When the reaction CH3CH2OH* → CH3CH2O* + H* on Mo(110) precovered with 1.7 C6H6 per nm² (1.75 nm² cell) is calculated with harmonic transition-state theory on r2SCAN+rVV10//rev-vdW-DF2 (remark: the same calculation in rev-vdW-DF2 missed its lab check on clean surfaces' barriers; any barrier to entering the layer is left out), the log10 of the reactive sticking coefficient at 300 °C, neglecting site blocking by the layer is 0.0.
We ran harmonic transition-state theory on r2SCAN+rVV10//rev-vdW-DF2 on the reaction O2* → 2 O* on Ru(10-15) precovered with 0.6 cymene per nm² (1.69 nm² cell, cymene: p-cymene) (remark: the same calculation in rev-vdW-DF2 missed its lab check on clean surfaces' barriers; the search may have missed a lower arrangement of the layer; any barrier to entering the layer is left out) and found that its log10 of the reactive sticking coefficient at 300 °C, neglecting site blocking by the layer is 0.0.
When CH₃CH₂OH* dissociation to CH₂CH₂OH* + H* on CO/Ir(111) with 7.8 CO species/nm² (1.03 nm² surface supercell) is calculated with harmonic transition-state theory on rev-vdW-DF2 (remark: this method missed its lab check on clean surfaces' barriers; the barrier may be too high, as the path starts above the reactants' lowest state; the layer rearranges into a higher form than its reference, and a lower one may exist), the log10 of the reactive sticking coefficient at 300 °C, neglecting site blocking by the layer is -10.5.
When the reaction Rh(hfac)(CO)2* → Rh(hfac)(CO)* + CO* on Rh(111) precovered with 15.9 Zn per nm² (1.57 nm² cell, hfac: hexafluoroacetylacetonate) is calculated with harmonic transition-state theory on RPBE//rev-vdW-DF2 (remark: the barrier may be too high, as the path starts above the reactants' lowest state; may be too fast, as any rise to the separated fragments isn't counted), the log10 of the reaction probability per incident gas molecule at 300 °C is -18.0.